Computed values

Calculations on amorphous As–Se (28 at.% As and 72 at.% Se) with r²SCAN with HSE06's shift (remark: a learned potential made the glass; this method failed a lab check: Tauc gap, between like materials) yield a calculated Tauc band gap of 1.509 eV.

Calculations on amorphous Ta$_{0.6}$Al$_{0.24}$Ge$_{0.16}$O$_{x}$ with r²SCAN with HSE06's shift (remark: a learned potential made the glass) yield a calculated Tauc band gap of 4.807 eV and a n (λ = 633 nm) of 1.962.

With r²SCAN with HSE06's shift, we obtain for amorphous Zr$_{0.43}$Hf$_{0.36}$Mg$_{0.21}$O$_{x}$ (remark: a learned potential made the glass) a calculated Tauc band gap of 5.349 eV and a n (λ = 633 nm) of 2.084.

Calculations on amorphous silicon-antimony-selenium (10 at.% Si, 30 at.% Sb and 60 at.% Se) with r²SCAN with HSE06's shift (remark: a learned potential made the glass; this method failed a lab check: Tauc gap, between like materials) yield a calculated Tauc band gap of 1.572 eV.

Calculations on amorphous B$_{0.51}$Mg$_{0.26}$Si$_{0.13}$Ca$_{0.1}$O$_{x}$ with r²SCAN with HSE06's shift (remark: a learned potential made the glass) yield a calculated Tauc band gap of 6.624 eV and a n (λ = 633 nm) of 1.582.

Calculations on amorphous Ge–Te–S (35 at.% Ge, 30 at.% Te and 35 at.% S) with r²SCAN with HSE06's shift (remark: a learned potential made the glass; this method failed a lab check: Tauc gap, between like materials) yield a calculated Tauc band gap of 0.764 eV.

Calculations on amorphous Hf$_{0.68}$Si$_{0.21}$La$_{0.11}$O$_{x}$ with r²SCAN with HSE06's shift (remark: a learned potential made the glass) yield a calculated Tauc band gap of 5.592 eV and a n (λ = 633 nm) of 1.961.

With r²SCAN with HSE06's shift, we obtain for amorphous silver-selenium (10 at.% Ag and 90 at.% Se) (remark: a learned potential made the glass; this method failed a lab check: Tauc gap, between like materials) a calculated Tauc band gap of 0.998 eV.

With r²SCAN with HSE06's shift, we obtain for amorphous Y$_{0.62}$Ta$_{0.32}$Al$_{0.06}$O$_{x}$ (remark: a learned potential made the glass) a calculated Tauc band gap of 5.149 eV and a n (λ = 633 nm) of 2.032.

With r²SCAN with HSE06's shift, we obtain for amorphous AlSrO$_{x}$ (Al:Sr = 79:21) (remark: a learned potential made the glass) a calculated Tauc band gap of 5.250 eV and a n (λ = 633 nm) of 1.666.

Calculations on amorphous Si$_{0.62}$Zr$_{0.21}$Ca$_{0.12}$Zn$_{0.05}$O$_{x}$ with r²SCAN with HSE06's shift (remark: a learned potential made the glass) yield a calculated Tauc band gap of 5.865 eV and a n (λ = 633 nm) of 1.703.

With r²SCAN with HSE06's shift, we obtain for amorphous Ti$_{0.6}$Ta$_{0.35}$Al$_{0.05}$O$_{x}$ (remark: a learned potential made the glass) a calculated Tauc band gap of 4.213 eV and a n (λ = 633 nm) of 2.252.

Calculations on amorphous Si–S (37 at.% Si and 63 at.% S) with r²SCAN with HSE06's shift (remark: a learned potential made the glass; this method failed a lab check: Tauc gap, between like materials) yield a calculated Tauc band gap of 3.178 eV.

Calculations on amorphous Ti$_{0.47}$Si$_{0.31}$Nb$_{0.22}$O$_{x}$ with r²SCAN with HSE06's shift (remark: a learned potential made the glass) yield a calculated Tauc band gap of 4.262 eV and a n (λ = 633 nm) of 2.017.

With r²SCAN with HSE06's shift, we obtain for amorphous Ta$_{0.69}$Al$_{0.31}$O$_{x}$ (remark: a learned potential made the glass) a calculated Tauc band gap of 4.839 eV and a n (λ = 633 nm) of 1.989.

Calculations on amorphous Ta$_{0.73}$Ti$_{0.19}$Zr$_{0.08}$O$_{x}$ with r²SCAN with HSE06's shift (remark: a learned potential made the glass) yield a calculated Tauc band gap of 4.454 eV and a n (λ = 633 nm) of 2.146.

Calculations on amorphous TiGaO$_{x}$ (Ti:Ga = 84:16) with r²SCAN with HSE06's shift (remark: a learned potential made the glass) yield a calculated Tauc band gap of 4.018 eV and a n (λ = 633 nm) of 2.352.

With r²SCAN with HSE06's shift, we obtain for amorphous Al$_{0.66}$Na$_{0.34}$O$_{x}$ (remark: a learned potential made the glass) a calculated Tauc band gap of 5.072 eV and a n (λ = 633 nm) of 1.578.

With r²SCAN with HSE06's shift, we obtain for amorphous Hf$_{0.55}$Sr$_{0.29}$Al$_{0.16}$O$_{x}$ (remark: a learned potential made the glass) a calculated Tauc band gap of 5.596 eV and a n (λ = 633 nm) of 1.921.

Calculations on amorphous Si50Ca39Mg11 oxide with r²SCAN with HSE06's shift (remark: a learned potential made the glass) yield a calculated Tauc band gap of 6.253 eV and a n (λ = 633 nm) of 1.620.

Calculations on amorphous Ti29Ba27Zr24Hf20 oxide with r²SCAN with HSE06's shift (remark: a learned potential made the glass) yield a calculated Tauc band gap of 4.594 eV and a n (λ = 633 nm) of 2.048.

With r²SCAN with HSE06's shift, we obtain for amorphous B30Si26Mg24P20 oxide (remark: a learned potential made the glass) a calculated Tauc band gap of 7.295 eV and a n (λ = 633 nm) of 1.504.

Calculations on amorphous Ge–Se–S (25 at.% Ge, 46 at.% Se and 29 at.% S) with r²SCAN with HSE06's shift (remark: a learned potential made the glass; this method failed a lab check: Tauc gap, between like materials) yield a calculated Tauc band gap of 1.923 eV.

With r²SCAN with HSE06's shift, we obtain for amorphous silicon titanium oxide (Ti/(Si+Ti) = 0.21) (remark: a learned potential made the glass) a calculated Tauc band gap of 4.937 eV and a n (λ = 633 nm) of 1.582.

With r²SCAN with HSE06's shift, we obtain for amorphous AlPO$_{x}$ (Al:P = 77:23) (remark: a learned potential made the glass) a calculated Tauc band gap of 6.259 eV and a n (λ = 633 nm) of 1.616.

With r²SCAN with HSE06's shift, we obtain for amorphous Zr-Ba-O-N (cation ratio Zr:Ba = 53:47, N/(N+O) = 0.3) (remark: a learned potential made the glass) a calculated Tauc band gap of 3.314 eV and a n (λ = 633 nm) of 2.171.

With r²SCAN with HSE06's shift, we obtain for amorphous Hf79Sr21 oxide (remark: a learned potential made the glass) a calculated Tauc band gap of 5.476 eV and a n (λ = 633 nm) of 2.013.

With r²SCAN with HSE06's shift, we obtain for amorphous Ge–As–Se (25 at.% Ge, 22 at.% As and 53 at.% Se) (remark: a learned potential made the glass; this method failed a lab check: Tauc gap, between like materials) a calculated Tauc band gap of 1.403 eV.

With r²SCAN with HSE06's shift, we obtain for amorphous Si56B34Mg10 oxide (remark: a learned potential made the glass) a calculated Tauc band gap of 7.552 eV and a n (λ = 633 nm) of 1.474.

Calculations on amorphous Ge–Se–S (40 at.% Ge, 39 at.% Se and 21 at.% S) with r²SCAN with HSE06's shift (remark: a learned potential made the glass; this method failed a lab check: Tauc gap, between like materials) yield a calculated Tauc band gap of 1.363 eV.

With r²SCAN with HSE06's shift, we obtain for amorphous Ge–Te–Se (23 at.% Ge, 19 at.% Te and 58 at.% Se) (remark: a learned potential made the glass; this method failed a lab check: Tauc gap, between like materials) a calculated Tauc band gap of 1.273 eV.

Calculations on amorphous Ge48As20S20Se12 with r²SCAN with HSE06's shift (remark: a learned potential made the glass; this method failed a lab check: Tauc gap, between like materials) yield a calculated Tauc band gap of 0.644 eV.